r2SCAN on HSE06 geometries run on wurtzite AlN, H_i-Ti_Al pair, charge -1, spin 1/2, about Cs symmetry, nucleus: N with 3 Al at 1.85 to 1.86 Å and 1 Ti at 2.13 Å, 2.13 Å from the atom with the most spin finished: e²Qq/h (¹⁴N) = -0.52 MHz, spin-up minus spin-down electron count in the atom's Voronoi cell = 0.027 electrons
r2SCAN on HSE06 geometries run on beta-Si3N4 in P63/m, C on Si's site next to Ge on Si's site, charge +1, spin 1/2, about C1 symmetry, nucleus: N with 2 Si at 1.72 to 1.73 Å, with the most spin finished: e²Qq/h (¹⁴N) = 4.81 MHz, spin-up minus spin-down electron count in the atom's Voronoi cell = 0.751 electrons